{"compound": "AlH₃Cl* → AlH₃* + Cl* on the Al-terminated NiAl(100) surface", "method": "optB88-vdW//rev-vdW-DF2", "remark": "the same calculation in rev-vdW-DF2 missed its lab check", "barrier height from the adsorbed reactant to the transition state [eV]": 0.29}
{"compound": "Pca2₁ ZrO₂ with 6.25% Tm on cation sites, compensated by vacancies on 1.56% of O sites", "system": "0 GPa, Zr₃₀Tm₂O₆₃ quasirandom supercell, single configuration", "method": "DFT-LDA", "average low-frequency dielectric constant at constant strain": 24.8, "static dielectric constant along the long a axis at fixed strain": 21.0, "κ along b (static, fixed strain)": 26.1, "low-frequency dielectric constant along [001], the polar axis, at constant strain": 27.3}
{"compound": "amorphous oxide of In and Ga in the atomic ratio 3:1", "system": "H atom (neighbours In at 1.80 Å (which has 5 O), In at 1.93 Å (6 O); nearest O at 2.34 and 2.44 Å) at interstitial H (charge -1; as H on metal; nearest metals In at 1.8 Å, In at 1.9 Å, In at 2.9 Å, In at 3.2 Å and In at 3.3 Å)", "method": "LAK on r2SCAN geometries", "remark": "such values missed their lab check, which had only other elements; a learned potential made the glass; usually not the lowest form at this charge", "NQCC C_Q for ²H [MHz]": 0.085, "asymmetry η_Q of the quadrupole coupling tensor": 0.02}
{"compound": "non-crystalline In–Ga–Zn oxide with [In]:[Ga]:[Zn] = 2:1:2", "system": "Zn atom (bonded to 4 O; 2.34 Å from the defect) at interstitial H (charge -1; as a hydroxyl; nearest metals Zn at 2.3 Å, Zn at 2.4 Å, In at 2.4 Å, Zn at 2.5 Å and Ga at 3.3 Å)", "method": "r2SCAN meta-GGA", "remark": "not checked against measurements; a learned potential made the glass; it may ionize in a larger cell; metals trap two of the electrons, and in HSE06 such forms are almost never as stable as charge +1; without the cell's charged background, about 0.2 eV higher per unit of positive charge; with the core hole its sign may differ", "Zn 1s binding energy shift without final-state effects, relative to the Zn average in the defect-free film [eV]": -0.08, "Zn 1s BE shift (initial state only, same atom, defective minus pristine) [eV]": -0.26}
{"compound": "cubic cobalt monosilicide", "space_group": "P2₁3", "system": "B20 structure, shear strain on (001) in the [010] direction, with all other stresses relaxed", "method": "RPBE", "remark": "the same calculation in r2SCAN missed its lab check", "theoretical shear strength at the first true-stress peak [GPa]": 14.3}
{"compound": "gallium monoarsenide", "system": "W in an interstitial position, charge +2, spin 1, about C3v symmetry, nucleus: As with 4 Ga at 2.38 to 2.47 Å, 5.07 Å from the atom with the most spin, mean of 3 alike", "method": "PBEsol on HSE06 geometries", "⁷⁵As nuclear quadrupole coupling constant [MHz]": 58.1, "atomic spin population (Voronoi partitioning) [electrons]": 0.023}
{"compound": "aqueous conversion of [Ag(C2HO4)(H2O)2] (distorted T-shaped, singlet, ligand bound by 1 carboxyl O, protonated at carboxyl O) to [Ag(C2HO4)(H2O)] (linear, singlet, ligand bound by 1 carboxyl O, protonated at carboxyl O)", "system": "balanced by liquid water; ligand, in any protonation state: oxalate", "method": "ωB97M-V/SMD//B3LYP-D4 with no outer waters", "remark": "not checked against measurements", "standard ΔG at 25 °C [kJ mol⁻¹]": -1.2}
{"compound": "monoclinic hafnium(IV) oxide", "system": "pair made of a N-on-O substitution and an O-site vacancy, O sites: CN = 4 to Hf, d_avg = 2.20 Å, and CN = 4 to Hf, d_avg = 2.20 Å, M = 1 μB (q = 0), 0 μB (q = -1), metastable at q = 0", "method": "HISS", "generalized coordinate change ΔQ, charge states 0/-1 [amu^½ Å]": 2.83, "maximum ionic displacement between the 0 and -1 charge states [Å]": 0.10}
{"compound": "tetragonal dititanium nitride", "space_group": "P4₂/mnm", "system": "vacancy-mediated migration of Cr, substituting for Ti, as a complex with a vacant Ti site", "method": "PBEsol on r2SCAN geometries", "remark": "not checked against measurements", "binding energy of the solute–vacancy pair (positive values mean binding) [eV]": 0.26}
{"compound": "cubic diindium trioxide", "system": "C in an interstitial position, charge state +4", "method": "HSE06 hybrid DFT", "C–O distance to the 3 nearest O neighbors [Å]": 1.28, "stretching force constant between carbon and each of its 3 nearest oxygen atoms [eV/Å²]": 39.2, "distance between C and its nearest In neighbour [Å]": 2.60, "bond-stretching force constant k between C and its nearest In neighbor [eV/Å²]": 6.6}
{"compound": "aluminium nitride", "system": "Co-on-Al substitution, charge -1, spin 3/2, about C3v symmetry, nucleus: Al with 4 N at 1.89 Å, 4.99 Å from the atom with the most spin", "method": "HSE06 hybrid DFT", "²⁷Al nuclear quadrupole coupling constant (NQCC) [MHz]": 0.54, "atomic spin population (Voronoi partitioning) [electrons]": 0.001, "atomic p spin population ρ_p (PAW sphere) [electrons]": 0.001}
{"compound": "a-SiO₂ with 4.1 OH/nm²", "system": "reaction O-SiH(NMe2)2* + H2O → O-SiH(NMe2)(OH)* + HNMe2 (co-reactant's ligand exchange; following O-H* + SiH(NMe2)3 → O-SiH(NMe2)2* + HNMe2; the grafted Si is bonded to one O of the surface), slab model with a 1.45 nm² lateral cell", "method": "RPBE//r2SCAN+rVV10", "remark": "r2SCAN+rVV10 missed its lab check on barriers; a higher saddle may lie on the way; one patch of a glass that a learned potential made; the by-product is still bonded", "E_rev‡, largest minimum-to-saddle rise [eV]": 0.40}
{"compound": "rhombohedral platinum cobaltate", "space_group": "R3̄m", "system": "delafossite, uniaxial stress state, pulled along [101̄0], other stress components fully relaxed", "method": "RPBE", "remark": "not checked against measurements", "engineering strain at the peak of the tensile stress–strain curve [%]": 17.5}
{"compound": "breaking of the Ti-O bond in a cluster model of TiO₂, Ti(OH)₃-OTi(OH)₃, on reaction with HF in the aqueous phase", "system": "no explicit water beyond the model, etchant concentration 1 mol·L⁻¹, initial binding of the new group at the metal", "method": "r2SCAN-D4/SMD//B3LYP-D4", "remark": "this method missed its lab check; includes the metal's uptake of water; the metal may hold too few waters; forms with a further bridge, which can be much lower, were left out", "ΔG_PC relative to isolated reactants (T = 25 °C) [kJ mol⁻¹]": -20.3}
{"compound": "gaseous SiEtCl", "system": "name: chloro(ethyl)silicon", "method": "binary-encounter-Bethe (BEB) theory on Hartree-Fock orbitals with an ωB97M-V threshold", "remark": "this method missed its lab check", "total electron ionization (EI) cross-section maximum [Å²]": 12.1}
{"compound": "amorphous oxide of In and Zn in the atomic ratio 5:1", "system": "In atom (bonded to 5 O and 1 H; to 5 O without the defect; 1.83 Å from the defect) at interstitial H (charge -1; as H on metal; nearest metals In at 1.7 Å, In at 1.8 Å, In at 2.7 Å, Zn at 3.4 Å and Zn at 3.6 Å)", "method": "LAK on r2SCAN geometries", "remark": "such values missed their lab check, which had only other elements; a learned potential made the glass; usually not the lowest form at this charge", "QCC C_Q for In-115 [MHz]": 205}
{"compound": "non-crystalline In–Ga–Zn oxide with [In]:[Ga]:[Zn] = 1:3:2", "system": "O atom (bonded to 1 In, 2 Ga and 1 Zn; to 2 In and 1 Zn without the defect; 2.91 Å from the defect) at interstitial H (charge -1; as a hydroxyl; nearest metals Ga at 2.4 Å, Zn at 2.5 Å, In at 2.6 Å, Zn at 2.8 Å and Zn at 2.8 Å)", "method": "r2SCAN meta-GGA", "remark": "not checked against measurements; a learned potential made the glass; metals trap two of the electrons, and in HSE06 such forms are almost never as stable as charge +1; without the cell's charged background, about 0.2 eV higher per unit of positive charge; with the core hole its sign may differ", "O 1s binding energy shift without final-state effects, relative to the O average in the defect-free film [eV]": -0.71, "O 1s BE shift (initial state only, same atom, defective minus pristine) [eV]": -0.48}
{"compound": "0.25 ML O(hcp)/Ru(0001)-(2×2)", "system": "C atom (bonded to 3 H and C; one of 3 alike) of intact adsorbed (3-aminopropyl)triethoxysilane, at a coverage of 0.57/nm²", "method": "RPBE ΔSCF on r2SCAN+rVV10 geometries", "remark": "its lab check passed, but had no case like this; the hole is probably overscreened in this small cell; a charge-transfer final state, so the main line may lie higher", "BE(C 1s) relative to the Fermi edge with single-line experimental calibration [eV]": 286.00}
{"compound": "a bilayer of GaSe-type In2SSe (Se-In-In-S from the bottom) on GaSe-type In2SSe (S-In-In-Se from the bottom) sliding from AbbA BccB to AbbA CaaC stacking", "system": "sites lettered from the bottom, anions in capitals", "method": "rev-vdW-DF2", "remark": "the same calculation in r2SCAN+rVV10 missed its lab check; sensitive to the choice of valence shells", "domain wall (DW) width (shear type, Frenkel-Kontorova estimate) [nm]": 3.54}
{"compound": "Si dangling bond backed by Si_2O, with added SH, in the interface region of Al₂O₃ on a Si(001) substrate", "system": "distance from interface 2 0.6 Å, within Si, underside (001) face adjoining Al₂O₃", "method": "HSE06 hybrid DFT", "remark": "one site in one model; shallow levels aren't counted; a lower structure may be missing; the passivant also bonds to other atoms", "stable charge q for E_V ≤ E_F ≤ E_C of Si [e]": 0.00}
{"compound": "borophosphosilicate glass with three B and two P to 14 Si (modelled as Si28B6P4O75)", "system": "reaction P-O + HBr → P-Br + H-O of one molecule with one P-O bond, at one 1.56 Å bond picked as typical, with the attacked P bonded to 4 O, and the leaving O to 1 P and 1 Si at an angle of 143° to the bond", "method": "r2SCAN+rVV10", "remark": "not checked against measurements; the glass is a bond-switching model; includes a lasting rearrangement of the glass", "energy of the unreacted molecule adjacent to the bond vs. the isolated molecule and guest-free glass [eV]": -0.42}
{"compound": "tetragonal (P42/nmc) Hf0.5Zr0.5O2 with Sr on 6.25% of the cation sites and Ta on 12.5% of the cation sites", "system": "stress-free, one quasi-random Hf13Zr13Ta4Sr2O64 cell", "method": "DFT (PBEsol)", "remark": "the same calculation in r2SCAN+rVV10 missed its lab check; the tetragonal cell is distorted, and is tetragonal only on average", "average low-frequency dielectric constant at constant strain": 32.1, "lowest eigenvalue of the clamped static dielectric tensor": 27.8, "middle principal static relative permittivity at fixed strain": 32.2, "largest principal low-frequency dielectric constant, clamped (fixed strain)": 36.4}
{"compound": "RuHCl(CO)₃ on the Al/Ru-terminated (110) surface of RuAl", "method": "rev-vdW-DF2", "net adsorbate charge (Bader partitioning of the electron density) [e]": -2.35, "adsorption-induced work function change at a coverage of one adsorbate per 1.01 nm² [eV]": 0.71, "harmonic ν_max of the adsorbate [1/cm]": 1936}
{"compound": "bare Ir(111)", "system": "surface Ir atom (bonded to 9 Ir, and to C of the adsorbate; 0.1 Å above the adsorbate-free surface's top heavy atom) beside reacted MgCp2 (split into C5H5Mg (on Ir) and C5H5 (on Ir)), coverage 0.98 per nm²", "method": "PBEsol ΔSCF on r2SCAN+rVV10 geometries", "remark": "its lab check passed, but had no case like this; other products may be lower", "BE(Ir 4f7/2) relative to the Fermi edge with single-line experimental calibration [eV]": 60.52, "XPS chemical shift of Ir 4f7/2 from the substrate component [eV]": -0.29}